Zr$_{5}$Pb$_{3}$Te (P6$_{3}$/mcm, no. 193) by r²SCAN -> dip position in the reflection spectrum 570 nm, reflectance at the dip 42 %
LaRh$_{2}$In (P4/mmm, no. 123) by r²SCAN -> dip position in the reflection spectrum 460 nm, reflectance at the dip 41 %
Sc$_{2}$Ni$_{4}$Zn$_{5}$ (Fmmm, no. 69) by r²SCAN -> dip position in the reflection spectrum 620 nm, reflectance at the dip 51 %
La$_{4}$Pt$_{3}$Ag (Pmm2, no. 25) by r²SCAN -> dip position in the reflection spectrum 510 nm, reflectance at the dip 40 %
ZrNbGe (Pnma, no. 62) by r²SCAN -> dip position in the reflection spectrum 400 nm, reflectance at the dip 45 %
YFe (R-3m) by r2SCAN+rVV10 -> dip position in the reflection spectrum 690 nm, reflectance at the dip 46 %
full-Heusler Pd$_{2}$MnSn by r²SCAN -> dip position in the reflection spectrum 520 nm, reflectance at the dip 32 %
Ti3Rh2In3 (P-62m) by r²SCAN -> dip position in the reflection spectrum 390 nm, reflectance at the dip 47 %